Simulation summary

1. amorphous InZnO_x (In/Zn = 1/2), Zn atom (bonded to 4 O at 1.96 to 1.99 Å), defect-free, quenched sample 6: LAK on r2SCAN geometries (remark: such values missed their lab check; a learned potential made the glass) ⁶⁷Zn NMR quadrupolar coupling parameter C_Q -10.4 MHz